First-principles data

- AgCu2NiCl6 (space group R-3): r²SCAN+U magnetic moment at the Cu site -0.31 μB, magnetic moment at the Ni site 1.66 μB